DFT results

| Formula | Symmetry | Case | Method | Remark | E_surf [J/m²] |
|---|---|---|---|---|---|
| ScRe2CoB3 | Cmcm | (001) surface | r²SCAN | - | 2.78 |
| NaCoO2 | Pna21 | (210) surface | r²SCAN | may be polar | 0.68 |